elemental silicon, pair made of a substitutional arsenic atom and interstitial fluorine, total magnetic moment 0 μB for q = +2 and 1 μB for q = +1 / r2SCAN meta-GGA (remark: one charge is never the lowest (negative U); the pair isn't bound at some charges) / configuration-coordinate difference ΔQ between the q = +2 and q = +1 equilibrium geometries: 1.50 amu^½ Å / largest atomic displacement between the +2 and +1 charge states: 0.18 Å
conversion of surface-bound cyclo[CCH2CHCHCCHCHCH] to cyclo[CCHCHCHCCHCHCH] by O adatoms, with OH* as co-product, on Rh(100) / rev-vdW-DF2 (remark: this method missed its lab check) / E_TS − E_IS, with the reactants adsorbed separately as the initial state: 0.97 eV